Calculated properties

compound, system, method, remark, "shift of the valence band maximum on doping, referenced to the host atomic cores [eV]", retained spectral weight at the valence band maximum (VBM) [%], fraction of the valence band edge state on germanium [%], "ΔE_CBM (doped minus undoped, host cores aligned) [eV]", unfolded weight at the conduction band edge E_c [%], Ge contribution to the conduction band minimum [%]
heavily doped InSb (F-43m) with 3.12% substitution of Sb by Ge ([Ge] = 4.5×10²⁰ cm⁻³), "regular array of uncharged dopant atoms, r2SCAN+rVV10-optimized cell of the undoped host, spin-orbit effects omitted", TASK on r2SCAN geometries, not checked against measurements, 0.058, 99, 2.6, 0.026, 100, 1.9